PbSc$_2$ZrO$_6$ (space group I-42m, no. 121) was studied in DFT (PBE) (remark: doubtful), where its m$_e$* equals 1.60 mₑ.